r²SCAN+rVV10 gives zinc-blende GaSb a mean phonon frequency (Ga) of 165 cm-1 and a mean phonon frequency (Sb) of 131 cm-1.